Simulation summary

When SrCuRhS3 (P-31m) is calculated with DFT (r2SCAN), the density ρ is 4.93 g/cm³, the formation energy with respect to competing phases is 105 meV per atom and the cohesive energy (E_coh) is 4.39 eV/atom.
When a (10-11) slab of C53O (R3m) is calculated with DFT (r2SCAN) (remark: may be polar), the surface energy γ is 4.16 J/m^2.